Simulation summary

crystal & symmetry & functional & energy of mixing from Cs2AuBi and Cs2AgBi in the Cmcm structure [meV/atom] \\
\hline
Cs$_8$Ag$_3$AuBi$_4$ & C2/m & r²SCAN & 0.853 \\